Task: estimate the SG4 result for monoclinic La4OsRhFe2Si8 (Cm, no. 8) (remark: doubtful: it includes the strain energy of another functional's geometry).
Answer: energy of mixing from La2OsFeSi4 and La2RhFeSi4 in the Amm2 structure -2.664 meV/atom